Simulation summary

crystal  case  functional  remark  result
unsupported 6-cation-layer Hf0.5Zr0.5O2 (001) slab cleaved from the monoclinic P21/c phase  Hf/Zr in alternate layers, double-sided adsorption, 4 H2O per side, cell area 27 Å²  HSE06 on r2SCAN+rVV10 geometries  the same calculation in r2SCAN+rVV10 missed its lab check  surface energy (mean of both faces, relative to the crystal and free H2O at 0 K) -0.68 J/m²
metathesis reaction Si(CH3)3(OCH3) + Al(CH3)3 → Si(CH3)4 + Al(CH3O)(CH3)2 in the gas phase  -  transition-state theory with Eckart tunneling on r2SCAN-D4//ωB97X-D3(BJ)  not checked against measurements  log₁₀ of the rate coefficient in cm³ molecule⁻¹ s⁻¹ at 100 °C in the high-pressure limit -23.2; log₁₀ of the rate coefficient in cm³ molecule⁻¹ s⁻¹ at 200 °C in the high-pressure limit -21.8; log₁₀ of the rate coefficient in cm³ molecule⁻¹ s⁻¹ at 300 °C in the high-pressure limit -20.8; log₁₀ of the rate coefficient in cm³ molecule⁻¹ s⁻¹ at 400 °C in the high-pressure limit -20.1
Ru(CO)4 on Ru(0001) with 5.0 preadsorbed O atoms per nm²  A = 1.59 nm²  r2SCAN+rVV10//rev-vdW-DF2  the same calculation in rev-vdW-DF2 missed its lab check on clean surfaces; a ligand is bound by another atom than usual; an adsorbed state may be short-lived; it may split as it lands; the clean surface's cell may differ in width  change in adsorption energy relative to the clean surface (positive = weaker binding) 0.83 eV
cubic BN  vacancy–H defect pair (Vac_B–H_i), charge -1, spin 1/2, about Cs symmetry, nucleus: N with 4 B at 1.56 to 1.58 Å, 2.43 Å from the atom with the most spin  DD-PBE0 on HSE06 geometries  -  ¹⁴N isotropic hyperfine coupling constant 7.17 MHz; ¹⁴N anisotropic hyperfine constant b (A∥ = a + 2b) 2.59 MHz; quadrupolar coupling constant C_Q for nitrogen-14 0.14 MHz; N↑ − N↓ in the atom's Voronoi cell 0.040 electrons